Compound  Space group  Case  Method  Remark  Result
polar Pca2₁ phase of ZrO₂ with 6.25 cat.% Sr and 6.25 cat.% Mo  -  zero stress, single Zr₂₈Sr₂Mo₂O₆₄ SQS, lowest-energy unconstrained switching path found, 32 f.u. reversed  r²SCAN+rVV10  not checked against measurements; the path passes a structure below both polar states; its saddle is one of uniform reversal  polarisation switching barrier 2.4 meV per formula unit
short-circuited TiN(111)/Hf₀.₅Zr₀.₅O₂(001)/TiN(111) capacitor with a polar Pca2_1 film and Ti-terminated electrodes  -  8 cation planes thick, ordered alloy, rock-salt TiN strained to fit the film, abrupt single-domain model, polarization counted from cubic fluorite, with W in place of all the outermost cations and 1 O added for each outermost cation at its top interface, polarized toward the top interface, at the interface that the polarization points away from  r²SCAN+rVV10  not checked against measurements  areal number density of film O to electrode Ti contacts 22.7 per nm²; shortest O(film)–Ti(electrode) distance 2.07 Å; mean interfacial bond length between film O and electrode Ti 2.15 Å; areal number density of film Zr to electrode Ti contacts 13.9 per nm²; shortest Zr(film)–Ti(electrode) distance 2.96 Å; mean interfacial bond length between film Zr and electrode Ti 3.49 Å
a shorted capacitor of polar (Pca21) Hf0.5Zr0.5O2 (001) between Si-ended CoSi2(001) electrodes  -  8 cation planes thick, ordered alloy, fluorite-type CoSi2 strained to fit the film, abrupt single-domain model, polarization counted from cubic fluorite, with 1 O added for each outermost cation at its top interface, polarized away from the top interface, at the interface that the polarization points toward  r²SCAN+rVV10  not checked against measurements; the electrode is strained by up to 5.1%  distance between the film's outermost cation plane and the first electrode plane 2.31 Å; rumpling of the electrode's first atomic plane 0.07 Å; areal charge density σ of the nearer electrode half from Bader analysis 1.55 e/nm²; mean Bader charge on the outermost oxygen atoms of the film -1.49 e; maximum O–cation rumpling at the film's termination (positive for O outward) 0.61 Å
neutral 180-degree domain wall in single-layer GeSe with the SnS structure  -  at -2% strain along the armchair axis with the other axis held, started on a row with an upper metal, two walls per 10 cells  r²SCAN+rVV10  not checked against measurements; the wall may be at a saddle, and functionals differ widely  domain wall energy (negative if stripe domains are favored) 163.40 meV/Å; maximum-slope wall width between rows 4.6 Å; polar displacement ratio u_max/u_0 (peak between walls over uniform layer) 1.04
SiH₃(NiPr₂) on a fluorinated bixbyite Y₂O₃(111) slab with 3.1 F in bridging sites per nm²  -  not dissociated, surface concentration 0.52E14 cm-2  HSE06-D3//r²SCAN+rVV10  not checked against measurements  adsorption energy E_ads (negative = exothermic) -1.60 eV
V_O filled by one H in amorphous Ga-Sn-O, Ga:Sn = 1:1  -  averaged over sites  HSE06 (relaxed in HSE06)  a learned potential made the glass; not checked against measurements  smallest single-jump barrier for metal-bonded H to form a hydroxyl group, charge state +1 1.13 eV
ZrSiO₄  I4₁/amd  F_O-V_Zr associate, charge 0, spin 1/2, about C1 symmetry, nucleus: O with 1 Si at 1.61 Å and 2 Zr at 2.14 to 2.28 Å, 2.71 Å from the atom with the most spin  r²SCAN on HSE06 geometries  this charge is never the stable one; in a test radical the isotropic part was over 25% off the all-electron value  isotropic ¹⁷O HFCC -2.37 MHz; ¹⁷O anisotropic hfi parameter (A∥ − a)/2 -5.74 MHz
β-Si₃N₄(0001) (OH: 6.0/nm², NH: 6.0/nm²)  -  reaction O-H* + AlMe3 → O-AlMe2* + CH4 (first ligand exchange), cell area 1.50 nm²  transition-state theory on HSE06-D3(BJ)//r²SCAN+rVV10 with a ωB97M-V cluster correction  r2SCAN+rVV10 missed its lab check on barriers  base-10 logarithm of the forward reaction rate (s⁻¹ per vacant site) for the gaseous reactant at 1 Torr and 200 °C 4.7; base-10 logarithm of the forward reaction rate (s⁻¹ per vacant site) for the gaseous reactant at 1 Torr and 300 °C 3.9; base-10 logarithm of the forward reaction rate (s⁻¹ per vacant site) for the gaseous reactant at 1 Torr and 400 °C 3.4; lg(k/s⁻¹) for passage over the barrier from the adsorbed state at 100 °C 3.4; lg(k/s⁻¹) for passage over the barrier from the adsorbed state at 200 °C 5.4; lg(k/s⁻¹) for passage over the barrier from the adsorbed state at 300 °C 6.7
Cl-terminated Ge(111) (one Cl per top Ge atom) with 4.8 Cl per nm² additionally adsorbed  -  1.25 nm² supercell  HSE06//r²SCAN+rVV10  a rebuilt layer, which a real surface needn't reach; r2SCAN+rVV10 missed its lab check on level shifts  E_HOMO of the slab's top half (vs. vacuum level) -6.66 eV; lowest unoccupied state in the upper half of the slab, referenced to the vacuum level -5.48 eV
reconstructed variant of F-bearing amorphous SiO₂  -  one impact of a neutral 5 eV F atom, 0 K slab, normal-incidence trajectory whose line lies 0.56 Å from F 1.4 Å under the top and 0.92 Å from Si 2.3 Å under the top  r²SCAN molecular dynamics  one trajectory, not a mean; a learned potential made the glass  F projectile depth at deepest penetration (from the topmost host atom, positive downward) 1.31 Å; r_min(projectile–F) over the trajectory 1.49 Å; r_min(projectile–O) over the trajectory 2.04 Å; r_min(projectile–Si) over the trajectory 1.51 Å; highest recoil energy among the slab's oxygen atoms 0.38 eV; highest recoil energy among the slab's silicon atoms 0.82 eV
zircon-type HfSiO₄  -  Si_Hf-V_Hf associate, charge 0, spin 1, about C1 symmetry, nucleus: Hf with 8 O at 1.99 to 2.37 Å, 2.37 Å from the atom with the most spin  PBEsol on HSE06 geometries  -  Voronoi spin population of the atom -0.009 electrons
Si-H bond oxidation by peracetic acid (CH3CO3H) together with HF in water, with the Si(SiH₃)F₂-H cluster representing silicon  -  +3 explicit H2O, [preassociated etchant] = 1 M, stepwise oxidation  ωB97M-V/C-PCM//B3LYP-D4  this method missed its lab check  G(reactant complex) − G(separated reactants) at 25 °C 18.8 kJ mol⁻¹; G_rel of the intermediate (adduct, 25 °C, separated reactants as reference) 47.6 kJ mol⁻¹; G_rel of TS2 (H–O formation + Si–H scission + O–O scission + H transfer, 25 °C, zero at isolated reactants) 88.1 kJ mol⁻¹; ΔG(separated reactants → product complex) at 25 °C -439.0 kJ mol⁻¹
cubic Sc2O3  Ia-3  Al on Sc's site next to Zr on Sc's site, charge -1, on the Sc site with 6 O at 2.12 Å and the Sc site with 6 O at 2.08 to 2.16 Å, atom: Al with 6 O at 1.89 to 1.99 Å, part of the defect  PBEsol ΔSCF on r²SCAN geometries  such values missed their lab check, which had only other elements  Al 2p core-level shift with respect to Al_Sc in the 0 charge state -0.36 eV
a-In-Ga-O (cation ratio In:Ga = 1:2)  -  O atom (bonded to 1 In and 2 Ga; 2.88 Å from the defect) at interstitial H (charge -1; as H on metal; nearest metals Ga at 1.8 Å, In at 2.1 Å, In at 2.4 Å, In at 3.3 Å and Ga at 3.5 Å)  HSE06 on r²SCAN geometries  such values missed their lab check; a learned potential made the glass; usually not the lowest form at this charge; includes a lasting rearrangement of the glass  ¹⁷O quadrupole coupling constant (C_Q) 3.86 MHz
the reaction Ru(CH2CHCHCH2)(PhEt)* → Ru(cyclo[C(CH2CH2)CHCHCHCHCH])(CH2CHCHCH2)* + H* on Ru(10-15) precovered with 5.9 NH per nm²  -  1.69 nm² cell, PhEt: ethylbenzene  RPBE//rev-vdW-DF2  the barrier may be far too high, as the path may not begin at the reactant's lowest pose; the layer rearranges into a higher form than its reference, and a lower one may exist; the search may have missed a lower arrangement of the layer  E_TS relative to the gas-phase reactant 1.80 eV
F-precovered (15.4 atoms/nm²), Si-terminated C54-TiSi₂(111) with adsorbed SiH₃Cl  -  supercell area of 1.36 nm²  rev-vdW-DF2  the surface itself rearranges; the layer rearranges into a lower form than its reference; the layer has a lower arrangement that the search missed; may include a further rebuilding of the surface  Bader charge on the adsorbate (net) 0.03 e; ΔΦ (after minus before adsorption) -0.03 eV; highest harmonic wavenumber of the adsorbate 2206 cm⁻¹
zinc blende ZnTe  -  Asᵢ defect  DD-RSH-CAM  a lower state may be missing; a further charge may be stable; this method missed its lab check  lowest charge state that is stable -1 e
Zr-site co-substituted SrZrO₃ perovskite (1 Y + 1 Ta, 8-f.u. cell)  -  lowest-energy configuration found, zero stress, space group P1̄, pseudocubic axes with a ≤ b ≤ c  PBEsol on r²SCAN+rVV10 geometries  not checked against measurements  average tantalum Born charge along a 7.15 e; ⟨Z*_bb⟩ of Ta 7.09 e; mean Born effective charge Z*_cc of Ta 6.63 e; average yttrium Born charge along a 4.42 e; ⟨Z*_bb⟩ of Y 4.49 e; mean Born effective charge Z*_cc of Y 4.39 e
diffusion of the pair of substitutional C and a vacancy on Si sites along the coincidence interface of C54 TiSi2(001) with Si-terminated 3C-SiC(111)  -  matched at 3:7 surface cells, rotated by 10.7°, SiC strained by 1.6% and 1%, with a the shortest axis and c the longest  RPBE  the same calculation in r2SCAN missed its lab check; an idealized interface  defect segregation energy with respect to bulk TiSi₂ (negative = bound) -2.95 eV
amorphous oxide with a metal composition of In:Ga:Zn = 3:1:1  -  Zn atom (with a share of the trapped electrons; neighbours O at 1.96 and 2.06 Å; nearest metal Zn at 2.51 Å; 1.87 Å from the defect) at an O vacancy with one H 2.1 Å away (charge -1; as H on metal; the missing O was bonded to 1 In and 3 Zn; the metals nearest to the vacant site are Zn at 1.6 Å, Zn at 1.9 Å, In at 2.0 Å, Zn at 2.7 Å and Zn at 3.3 Å)  HSE06 on r²SCAN geometries  such values missed their lab check; a learned potential made the glass; it may ionize in a larger cell; metals trap two of the electrons, and in HSE06 such forms are almost never as stable as charge +1  ⁶⁷Zn NQCC (C_Q) 37.9 MHz; electric field gradient asymmetry parameter 0.59
zinc blende CdTe  F4̄3m  P_Te defect, charge -1, Td symmetry, local vibrational mode: the only one, 3-fold degenerate  r²SCAN  -  proportion of the vibrational mode's kinetic energy localised on the phosphorus of the defect 0.88; mode KE fraction on one Cd at 2.51 Å from defect P (max. of 4 values) 0.03; kinetic energy fraction of the mode localized on the 2nd largest contributor of the 4 Cd neighbors at 2.51 Å from the defect P 0.03; mode KE fraction on one Cd at 2.51 Å from defect P (3rd highest of 4 values) 0.03; mode KE fraction on one Cd at 2.51 Å from defect P (4th highest of 4 values) 0.03
diamond(111) bearing one H atom on each of its top C atoms  -  etch step (*C)3CH + HCl(g) → (*C)3CCl + H2(g) (HCl replacing H), cell area 0.88 nm²  r²SCAN+rVV10  the saddle may be that of another motion  change in outward dipole moment per cell from the initial surface to the transition state -1.37 e Å
gas-phase ligand-exchange reaction SiHBr₃ + AlH₃ → SiH₂Br₂ + AlH₂Br  -  -  ωB97M-V//ωB97X-D3(BJ)  -  κ_Eckart (highest TS, 100 °C) 1; κ_Eckart (highest TS, 200 °C) 1; κ_Eckart (highest TS, 300 °C) 1; κ_Eckart (highest TS, 400 °C) 1
wurtzite GaN  P63mc  Al on Ga's site next to Ca on Ga's site, charge +1, spin 1, about C1 symmetry, nucleus: Ca with 4 N at 2.19 to 2.27 Å, part of the defect, 2.27 Å from the atom with the most spin  PBEsol on HSE06 geometries  the sign means little, as η is near 1  eQV_zz/h for ⁴³Ca -2.14 MHz